DFT results

According to LAK, Sc2Pt [Pnma] (r2SCAN structure, axes b < a < c) has a vF (Fermi-surface average) of 2.05 ×10⁵ m/s.
According to r2SCAN+rVV10//rev-vdW-DF2, the dissociation of adsorbed (CH3)3CNH2 into adsorbed CH3C(CH2)(CH3)NH2 and H on Ru(0001) at an EtCp precoverage of 1.9 nm⁻² (1.59 nm² cell) (remark: the same calculation in rev-vdW-DF2 missed its lab check on clean surfaces' barriers; the clean surface's cell may differ in width) has a change in transition-state energy from the clean surface, with both energies relative to the gas of 0.60 eV.